DFT results

HSE06-D3(BJ)//r2SCAN+rVV10 with a CCSD(T) cluster correction predicts that the etch step (*O)2SiF2 + H(g) → (*O)SiHF2 + *O• (H• breaking the Si-O back bond, from the Si side; once the site has reacted with 1 HF) on crystalline SiO2 in the α-cristobalite form, (101) face, with 4.9 F atoms/nm² (simulation cell with a 1.63 nm² cross-section parallel to the surface) (remark: not checked against measurements) has an adsorption energy before reaction (negative if bound) of -0.03 eV.